DFT results

formula & system & method & remark & result \\
\hline
reaction Mo((CH3)3CN)2(N(CH3)2)2* → Mo((CH3)3CN)(N(CH3)2)2* + (CH3)3CN* on Mo(110) precovered with 9.1 NH per nm² & cell cross-section 1.75 nm^2 & RPBE//rev-vdW-DF2 & it may split as it lands; the layer rearranges into a higher form than its reference, and a lower one may exist; the reactant is unbound in this method, so this means little & activation barrier from the adsorbed reactant 4.82 eV \\
dissociation of adsorbed HCHO into adsorbed HCO and H on W(110) & - & RPBE//rev-vdW-DF2 & - & activation barrier from the adsorbed reactant 0.35 eV; energy of the transition state relative to the gas-phase reactant -1.32 eV \\
Mo(NH2)(CO)3* → Mo(NH)(CO)3* + H* on the Mo/N-terminated β-Mo2N(001) surface & - & RPBE//rev-vdW-DF2 & - & activation barrier from the adsorbed reactant 1.21 eV \\
the reaction HF* → F* + H* on Si-terminated Mo3Si(110) & - & rev-vdW-DF2 & this method missed its lab check & activation barrier from the adsorbed reactant 0.36 eV; energy of the transition state relative to the gas-phase reactant 0.12 eV \\
reaction Rh(EtCp)(chd)* → Rh(EtCp)* + chd* on Rh(211) & chd: 1,3-cyclohexadiene & optB88-vdW//rev-vdW-DF2 & the same calculation in rev-vdW-DF2 missed its lab check; DFT didn't follow the whole path & activation barrier from the adsorbed reactant 0.06 eV; energy of the transition state relative to the gas-phase reactant -3.50 eV \\
reaction AlH3(N(CH3)3)* → AlH3* + N(CH3)3* on Al-terminated θ-CuAl2(001) precovered with 15.7 Al per nm² & cell cross-section 1.46 nm^2 & r2SCAN+rVV10//rev-vdW-DF2 & the same calculation in rev-vdW-DF2 missed its lab check on clean surfaces' barriers; the barrier may be too high, as the path starts above the reactants' lowest state; only an estimate, as no saddle converged & activation barrier from the adsorbed reactant 0.85 eV; energy of the transition state relative to the gas-phase reactant -0.50 eV; energy of the transition state less that on the clean surface, both relative to the gas 0.53 eV \\
the reaction Al(C2H5)(Cp)* → Al(C2H5)* + (Cp)* on Al-terminated Al3Ta(110) & - & optB88-vdW//rev-vdW-DF2 & the same calculation in rev-vdW-DF2 missed its lab check; the saddle has no imaginary mode on a rigid slab & activation barrier from the adsorbed reactant 0.23 eV \\
SiHBr* → SiBr* + H* on the Si/Ti-terminated C54-TiSi2(131) surface (lattice parameters a < b < c) & - & RPBE//rev-vdW-DF2 & further bonds break past the saddle; the top lies below the separated reactants or products & activation barrier from the adsorbed reactant 0.37 eV \\
the reaction chain-C6* → CCCC* + C2* on Al/Ir-terminated IrAl(110) & chain-C6: a chain of bare carbon atoms & RPBE//rev-vdW-DF2 & - & activation barrier from the adsorbed reactant 1.45 eV \\
reaction Al(Me-amd)(C2H5)2* → Al(C2H5)2* + Me-amd* on Al-terminated RuAl(100) & Me-amd: N,N'-dimethylacetamidinate & rev-vdW-DF2 & this method missed its lab check & activation barrier from the adsorbed reactant 0.65 eV; energy of the transition state relative to the gas-phase reactant -1.27 eV \\
the reaction CH3CH2O* → CH3CHO* + H* on Ru(0001) & - & rev-vdW-DF2 & this method missed its lab check & activation barrier from the adsorbed reactant 0.74 eV \\
dissociation of adsorbed HN(CH3)2 into adsorbed N(CH3)2 and H on Cu(111) & - & r2SCAN+rVV10//rev-vdW-DF2 & the same calculation in rev-vdW-DF2 missed its lab check & activation barrier from the adsorbed reactant 1.63 eV; energy of the transition state relative to the gas-phase reactant 0.56 eV \\
the reaction CCHNCC* → CCHNC* + C* on Ni(111) & - & rev-vdW-DF2 & this method missed its lab check & activation barrier from the adsorbed reactant 1.31 eV \\
decomposition of adsorbed SiCl3OCH(CH2N(CH3)2)(CH3) to adsorbed dmap and adsorbed SiCl3 on the Ni/Si-terminated (111) surface of NiSi & dmap: 1-dimethylamino-2-propoxide & optB88-vdW//rev-vdW-DF2 & the same calculation in rev-vdW-DF2 missed its lab check; it probably has a faster way to split; only an estimate, as no saddle converged & activation barrier from the adsorbed reactant 1.14 eV; energy of the transition state relative to the gas-phase reactant -0.47 eV \\
elementary step SiFI2* + * → SiFI* + I* on NbSi2(10-12) with Si termination & - & rev-vdW-DF2 & this method missed its lab check; the saddle has no imaginary mode on a rigid slab; the barrier may be too low, as DFT didn't follow the whole path & activation barrier from the adsorbed reactant 0.05 eV \\
reaction CH2NH* → CH2* + NH* on Mo/Si-terminated tetragonal MoSi2(110) & - & optB88-vdW//rev-vdW-DF2 & the same calculation in rev-vdW-DF2 missed its lab check & activation barrier from the adsorbed reactant 1.34 eV; energy of the transition state relative to the gas-phase reactant -0.74 eV \\
surface reaction SiFCH3(a) → CH3(a) + SiF(a) over Ni-terminated Ni2Si(100) (δ phase, axes b < a < c) & - & RPBE//rev-vdW-DF2 & - & activation barrier from the adsorbed reactant 0.58 eV \\
the reaction C2H5* → C2H4* + H* on Co/Si-terminated CoSi(100) precovered with 15.4 Si per nm² & 1.17 nm² cell & optB88-vdW//rev-vdW-DF2 & the same calculation in rev-vdW-DF2 missed its lab check on clean surfaces' barriers; the surface itself rearranges; the layer rearranges into a higher form than its reference, and a lower one may exist & activation barrier from the adsorbed reactant 1.69 eV; reverse activation barrier from the separately adsorbed products 1.88 eV; energy of the transition state less that on the clean surface, both relative to the gas 0.45 eV \\
surface dissociation step C2H2(ad) → 2 CH(ad) on HfN(100), Hf/N termination & - & optB88-vdW//rev-vdW-DF2 & the same calculation in rev-vdW-DF2 missed its lab check; the program warned about an electronic state & activation barrier from the adsorbed reactant 2.67 eV; energy of the transition state relative to the gas-phase reactant 0.71 eV \\
the reaction HCO* → CO* + H* on Al/Co-terminated CoAl(110) & - & r2SCAN+rVV10//rev-vdW-DF2 & the same calculation in rev-vdW-DF2 missed its lab check; the saddle is mainly another motion than the bond's breaking; the slab's lower magnetic state isn't used & activation barrier from the adsorbed reactant 0.78 eV \\
dissociation of adsorbed CCHO into adsorbed CCO and H on Ir(211) & - & rev-vdW-DF2 & this method missed its lab check & activation barrier from the adsorbed reactant 0.73 eV \\
reaction AlH2(MeCp)* → AlH2* + (MeCp)* on Al/Sc-terminated Al3Sc(111) & - & rev-vdW-DF2 & this method missed its lab check; DFT didn't follow the whole path & activation barrier from the adsorbed reactant 0.25 eV; energy of the transition state relative to the gas-phase reactant -1.56 eV \\
decomposition of surface-bound CH2NH to surface-bound CH2 and NH on aluminum-terminated Al3Ti(110) & - & RPBE//rev-vdW-DF2 & - & activation barrier from the adsorbed reactant 1.06 eV; energy of the transition state relative to the gas-phase reactant 0.24 eV \\
reaction H2* → 2 H* on Si-terminated TiSi(210) (axes b < c < a) & - & optB88-vdW//rev-vdW-DF2 & the same calculation in rev-vdW-DF2 missed its lab check & activation barrier from the adsorbed reactant 0.67 eV; energy of the transition state relative to the gas-phase reactant 0.31 eV \\
loss of one H atom from adsorbed CH3C(CH2)CH2 to the Al/Ni-terminated NiAl(110) surface, leaving CH3C(CH)CH2* and H* & - & optB88-vdW//rev-vdW-DF2 & the same calculation in rev-vdW-DF2 missed its lab check & activation barrier from the adsorbed reactant 0.97 eV \\
the reaction SiCl2F2* → SiClF2* + Cl* on Si-terminated MnP-type RhSi(011) (axes b < a < c) & - & RPBE//rev-vdW-DF2 & the reactant is unbound in this method, so this means little & activation barrier from the adsorbed reactant 1.02 eV \\
the reaction CH3CH(CH3)OH* → CH3CH(CH3)O* + H* on Al-terminated γ-TiAl(110) & - & rev-vdW-DF2 & this method missed its lab check & activation barrier from the adsorbed reactant 0.38 eV; energy of the transition state relative to the gas-phase reactant -0.47 eV \\